gallium dangling bond back-bonded to three N atoms with an H atom added, near the interface of Si3N4 on the polar faces of GaN, 0.6 Å into the GaN from interface 1, the Ga face, (0001), of GaN against Si3N4 | TASK (remark: one site in one model; a lower structure may be missing; the passivant doesn't stay bonded at the defect; a form with H as a separate proton is probably lower; the defect moves or rebonds away from this site; the same calculation in HSE06 missed its lab check) | thermodynamic charge transition level ε(0/-2) referenced to the GaN valence band maximum: 2.71 eV